{"formula": "ZrCuAgS3", "sg": "#62", "xc": "r2SCAN shifted to the HSE06 gap", "zero-frequency electronic refractive index": 2.93, "high-frequency dielectric constant ε_∞": 8.61, "index of refraction at 589 nm": 3.40, "long-wavelength Δn": 0.358, "birefringence value (Δn) at λ = 589 nm": 0.690, "direct-transition absorption onset at α = 1 × 10⁴ cm⁻¹ [eV]": 1.68}
{"formula": "SnInSrBa", "sg": "#38", "xc": "DFT-r2SCAN", "d_NN(In–Sn) [Å]": 2.98, "d_NN(Sr–Sn) [Å]": 3.55, "d_NN(Ba–In) [Å]": 3.60}
{"formula": "CoTl3Na3Br8", "sg": "#166", "xc": "r2SCAN+U+rVV10", "formation energy from the elements [eV atom⁻¹]": -1.2}
{"formula": "CaAgSn2", "sg": "P4/mmm", "xc": "DFT-r2SCAN", "cell volume per atom [Å³ per atom]": 24}
{"formula": "CoFeNb", "sg": "#74", "xc": "DFT-r2SCAN", "remark": "metallic, and in good metals electrons carry most of the heat", "ratio of bulk to shear moduli (K/G)": 2.08, "longitudinal sound velocity [km s⁻¹]": 5.91, "v_t [km s⁻¹]": 3.20, "Debye-averaged speed of sound [km s⁻¹]": 3.57, "Debye temperature (Θ_D) [K]": 447, "minimum lattice contribution to the thermal conductivity [W m-1 K-1]": 1.2}
{"formula": "PtPd5Sb2", "sg": "#55", "xc": "DFT-r2SCAN", "4d-projected electron count per Pd site in the occupied bands": 9.4, "occupied Pd 4d band centre relative to E_F [eV]": -3.14, "5d-projected electron count per Pt site in the occupied bands": 9.1, "occupied Pt 5d band centre relative to E_F [eV]": -3.47, "5s-projected electron count per Sb site in the occupied bands": 1.6, "occupied Sb 5s band centre relative to E_F [eV]": -10.23}
{"formula": "AuCu2PS4", "sg": "#121", "xc": "DFT-HSE06", "calculated energy band gap [eV]": 1.9}
{"formula": "Pd8Ti", "sg": "#139", "xc": "DFT-r2SCAN", "cell volume per atom [Å³ per atom]": 15}
{"formula": "UTh2Ca3N6", "sg": "#12", "xc": "DFT-r2SCAN", "formation energy from the elements [eV atom⁻¹]": -1.6}
{"formula": "La6As2N", "sg": "#14", "xc": "r2SCAN+rVV10", "cell volume per atom [Å³ per atom]": 28}
{"formula": "La2Ru3Ge", "sg": "R-3m", "xc": "DFT-r2SCAN", "cell volume per atom [Å³ per atom]": 19}
{"formula": "NaHfO(PO4)", "sg": "C2/c", "xc": "DFT-r2SCAN", "d_NN(P–O) [Å]": 1.54, "d_NN(Hf–O) [Å]": 1.98, "d_NN(Na–O) [Å]": 2.19}
{"formula": "CuNaP2O7", "sg": "#9", "xc": "DFT-HSE06", "calculated energy band gap [eV]": 2.2}
{"formula": "Y4AsPS2", "sg": "#10", "xc": "DFT-r2SCAN", "CIELAB lightness": 45, "CIE a*": -10, "CIELAB b*": -18, "CIELAB chroma C*": 21}
{"formula": "Sn2GeSi", "sg": "I-42d", "xc": "DFT-r2SCAN", "m_h* (ab plane) [m0]": 0.24, "hole mass parallel to the c-axis [m0]": 0.24}
{"formula": "LaNiN3", "sg": "C2/m", "xc": "DFT-r2SCAN", "2p-projected electron count per N site in the occupied bands": 3.3, "occupied N 2p band center relative to the valence band maximum [eV]": -5.66}
{"formula": "NaAlUO5", "sg": "C2/c", "xc": "DFT-r2SCAN", "effective hole mass along a direction tilted 16° from the c axis [m0]": 2.7, "hole effective mass along [010] [m0]": 4.0, "valence-band hole effective mass at an angle of 16° to the reciprocal axis a* [m0]": 7.1}
{"formula": "Nb9O25P", "sg": "#5", "xc": "DFT-r2SCAN", "hole effective mass along [010] [m0]": 2.3, "m_h* normal to the bc plane [m0]": 4.8, "hole mass parallel to the c-axis [m0]": 5.0}
{"formula": "TiCaKBr6", "sg": "#15", "xc": "r2SCAN+U+rVV10", "effective mass of electrons [m0]": 18.00}
{"formula": "TlNa2Cl5", "sg": "#63", "xc": "r2SCAN+rVV10", "6s-projected electron count per Tl site in the occupied bands": 1.0, "occupied Tl 6s band center relative to the valence band maximum [eV]": -5.79, "6p-projected electron count per Tl site in the occupied bands": 1.3, "3p-projected electron count per Cl site in the occupied bands": 5.5, "occupied Cl 3p band center relative to the valence band maximum [eV]": -1.34}
{"formula": "Hf2CdTeO8", "sg": "#65", "xc": "DFT-r2SCAN", "energy separation between the two highest valence bands [eV]": 0.33}
{"formula": "PrCo2Ga", "sg": "P2/m", "xc": "DFT-r2SCAN", "worst-axis ρ_0λ [×10⁻¹⁶ Ω m²]": 29.0, "spin polarisation of the current [%]": 36}
{"formula": "Pd2LaGe2", "sg": "#129", "xc": "DFT-r2SCAN", "formation energy from the elements [eV atom⁻¹]": -0.9}
{"formula": "Ho2CdS4", "sg": "Fd-3m", "xc": "r2SCAN+rVV10", "EFG V_zz (Cd) [×10²¹ V/m²]": 0.00, "EFG V_zz (S) [×10²¹ V/m²]": 5.69, "asymmetry parameter of the electric field gradient at S": 0.00, "absolute value of the nuclear quadrupole coupling constant of sulfur [MHz]": 9.55, "highest S NQR frequency [MHz]": 4.78}
{"formula": "VInNa2Br6", "sg": "#1", "xc": "r2SCAN+U+rVV10 shifted to the HSE06 gap", "zero-frequency electronic refractive index": 2.18, "high-frequency dielectric constant ε_∞": 4.74, "index of refraction at 589 nm": 1.85, "long-wavelength Δn": 0.258, "birefringence value (Δn) at λ = 589 nm": 0.363, "direct-transition absorption onset at α = 1 × 10⁴ cm⁻¹ [eV]": 1.36}
{"formula": "ordered CaTe0.5Se0.5", "sg": "#166", "xc": "r2SCAN+rVV10", "calculated direct band gap with SOC [eV]": 2.70}
{"formula": "MgPdO3", "sg": "R3c", "xc": "DFT-r2SCAN", "rate of change of the band gap with pressure [meV/GPa]": 12.5, "calculated volumetric deformation potential of the energy gap [eV]": -2.33, "calculated hydrostatic deformation potential of the lowest direct gap (dE/d ln V) [eV]": -2.33, "bulk modulus −V(∂P/∂V) [GPa]": 187}
{"formula": "Mg6Pd10Cu", "sg": "P-31m", "xc": "DFT-r2SCAN", "electronic DOS at the Fermi energy [per eV per atom]": 0.30}
{"formula": "BiAgKF5", "sg": "#15", "xc": "DFT-r2SCAN", "EFG V_zz (K) [×10²¹ V/m²]": -2.83, "asymmetry parameter of the electric field gradient at K": 0.21, "absolute value of the nuclear quadrupole coupling constant of potassium [MHz]": 4.13, "highest K NQR frequency [MHz]": 2.08, "EFG V_zz (Ag) [×10²¹ V/m²]": 7.23, "asymmetry parameter of the electric field gradient at Ag": 0.33}
{"formula": "Ni2Co", "sg": "#12", "xc": "DFT-r2SCAN", "mean Bader charge on cobalt atoms [e]": 0.13, "mean Bader charge on nickel atoms [e]": -0.07}
{"formula": "CoLi2Rb2O4", "sg": "#2", "xc": "r2SCAN+U", "4p-projected electron count per Rb site in the occupied bands": 5.9, "occupied Rb 4p band center relative to the valence band maximum [eV]": -9.93, "3d-projected electron count per Co site in the occupied bands": 6.7, "occupied Co 3d band center relative to the valence band maximum [eV]": -4.89, "2p-projected electron count per O site in the occupied bands": 5.2, "occupied O 2p band center relative to the valence band maximum [eV]": -1.78}
{"formula": "CdNi4Pu", "sg": "#216", "xc": "DFT-r2SCAN", "formation energy from the elements [eV atom⁻¹]": -0.2}